Compound	Symmetry	Functional	Result
VMgBaF7	No. 14	r2SCAN+U	average QTAIM charge of Ba 1.77 e; average QTAIM charge of Mg 1.79 e; average QTAIM charge of V 2.12 e; average QTAIM charge of F -0.81 e
Rb2Pb2Ge2O7	P-3m1	HSE06	calculated Eg (direct) 4.46 eV; calculated Eg (with SOC) 4.21 eV; calculated min. direct gap (incl. SOC) 4.39 eV